adsorbate-free Cu(111) paired with hydroxylated monoclinic-phase ZrO2(-111) bearing 4.5 bridging OH per square nanometre, initial uptake of HfCl4 after the inhibitor ethanol (100 Pa; a layer with a one-molecule gap in each cell wherever it stays), gas-phase precursor at a pressure of 10 Pa / transition-state theory on optB88-vdW//r2SCAN+rVV10 (no better than guessing on published processes) (remark: r2SCAN+rVV10 missed its lab check on sticking probabilities; first steps on ideal surfaces, not a film's selectivity; the limits are for a further step that takes 1 s or no time; this approach missed its lab check on selectivity; uptake on ZrO2 may be too high) / lower limit of log10 r_uptake(Cu(111)) − log10 r_uptake(ZrO2) at 150 °C: -8.1 / lower limit of log10 r_uptake(Cu(111)) − log10 r_uptake(ZrO2) at 250 °C: -9.6 / lower limit of log10 r_uptake(Cu(111)) − log10 r_uptake(ZrO2) at 350 °C: -10.6 / upper bound on log10 of the uptake-rate ratio, Cu(111) to ZrO2, at 150 °C: 0.0 / upper bound on log10 of the uptake-rate ratio, Cu(111) to ZrO2, at 250 °C: 0.0 / upper bound on log10 of the uptake-rate ratio, Cu(111) to ZrO2, at 350 °C: 0.0